Q: What does r²SCAN+rVV10 give for a lead atom occupying a bismuth lattice site in La₅Cu₂Bi (space group I4/mcm) (substituted fraction x = 1/4)?
A: The DOS near EF (about ±0.4 eV) is 1.103 states/eV per atom.

Task: estimate the LDA result for FeCoGaSi (space group F-43m).
Answer: DOS near EF (about ±0.4 eV) 0.605 states/eV per atom

Task: estimate the rVV10 result for P₂WO₈ (space group P3̄m1).
Answer: elastic stiffness coefficient c33 61.42 GPa, elastic stiffness coefficient c44 54.33 GPa and Poisson's ratio (Voigt–Reuss–Hill average) 0.201

Task: estimate the r²SCAN result for Ba₂OsH₆(111) surface (space group Fm3̄m) (d_slab = 13.8 Å).
Answer: E_surf 0.4 J/m2

Q: What does PBEsol give for La3Y2Bi4Sb (space group Imm2)?
A: The DOS near EF (about ±0.4 eV) is 0.207 states/eV per atom and the mixing energy relative to La₅Bi₄Sb and Y₅Bi₄Sb in the Immm structure is 17.66 meV/atom.

Task: estimate the SCAN+rVV10 result for a ruthenium atom occupying a palladium lattice site in TiPdGe (space group P31m) (substituted fraction x = 1/9) (remark: doubtful: the average over energy may be far from the value at the Fermi level itself, and can even change the other way).
Answer: DOS near EF (about ±0.4 eV) 0.590 states/eV per atom

Q: What does r²SCAN give for the neutral silver vacancy in Ag₂CrGaF₈ (space group Cmmm) (24-atom host supercell)?
A: The net magnetic moment of the simulation cell (spin only) is 5 Bohr magnetons and the largest local spin magnetic moment μ_spin is 2.413 Bohr magnetons.

Q: What does r²SCAN+D3(BJ) give for a tellurium atom occupying a selenium lattice site (site 4 of 4) in InGa₃Se₄ (space group P6₃mc) (substituted fraction x = 1/24)?
A: The calculated largest eigenvalue gap in the neighborhood of the Fermi level is 1.159 eV and the calculated E_LUMO − E_HOMO is 1.159 eV.

Q: What does HSE06 give for the (100) surface of SrO2 (space group Immm) (10.5 Å film)?
A: The calculated lowest direct bandgap is 3.356 eV.

Task: estimate the HISS result for a copper atom occupying a silver lattice site in MgY₂Ag (space group Fm3̄m) (substituted fraction x = 1/8).
Answer: DOS near EF (about ±0.4 eV) 0.652 states/eV per atom

Task: estimate the WC result for Hf₃Zn₂(110) surface (space group P4/mmm) (d_slab = 6.8 Å) (remark: doubtful: it includes the strain energy of another functional's geometry).
Answer: E_surf 2.1 J/m2

Task: estimate the LC-ωPBE result for CdZn₃STe₃ (space group Pmm2).
Answer: calculated largest eigenvalue gap in the neighborhood of the Fermi level 5.990 eV and calculated E_LUMO − E_HOMO 5.990 eV

Task: estimate the Stillinger-Weber (force field) result for Cd₆Te₅Se (space group Cm).
Answer: arithmetic mean of the Voigt and Reuss shear moduli 21.29 GPa, Young's modulus E in the Hill approximation 55.04 GPa, ω_max(Γ) of the simulation cell 229.6 cm-1, Poisson's ratio (Voigt–Reuss–Hill average) 0.293, longitudinal acoustic velocity (polycrystalline average) 3.521 km s⁻¹ and vt (polycrystal) 1.906 km s⁻¹

Q: What does PBEsol give for Ag substituting for Pd (8-fold site) in YPd3Ga4 (space group P4/mmm) (8.33% Ag)?
A: The DOS near EF (about ±0.4 eV) is 0.462 states/eV per atom.

Q: What does r²SCAN50 give for N substituting for O in La2OS2 (space group Ibam) (1 in 6) (remark: doubtful)?
A: The calculated largest eigenvalue gap in the neighborhood of the Fermi level is 4.158 eV.

Task: estimate the r²SCAN result for InAl4As3Sb2 (space group Cm).
Answer: hole eff. mass (directional harmonic avg.) 0.211 m_e